Formula & Symmetry & Theory & Result \\
\hline
Li$_2$AlBSe$_4$ & I$\bar{4}$, no. 82 & DFT-PBEsol & ε$_s$ 8.0 \\
half-Heusler NbIrGe & - & DFT-PBEsol & softest optical mode frequency at q = 0 (negative if unstable) 200.1 1/cm; optical anisotropy Δn (n$_e$ − n$_o$) 0.000 \\
CdIn$_2$SnAs$_4$ & I$\bar{4}$2m, no. 121 & DFT-PBEsol & softest optical mode frequency at q = 0 (negative if unstable) 44.51 1/cm; mean κ$_{lat}$ (T = 300 K) 11.67 W/(m K); lattice thermal conductivity perpendicular to the c axis at 300 K 11.66 W/(m K); lattice thermal conductivity κ$_L$ along c at 300 K 11.69 W/(m K); isotopically pure lattice thermal conductivity κ$_{pure}$ at 300 K, averaged over x, y and z 11.82 W/(m K) \\
Mg4Pt3AuGa2 & C2 & DFT-PBEsol & v$_L$ (polycrystal) 4.114 km s⁻¹; transverse wave speed c$_T$ in a polycrystalline solid 2.126 km s⁻¹; Debye temperature Θ$_D$ from the average sound velocity 272.5 K \\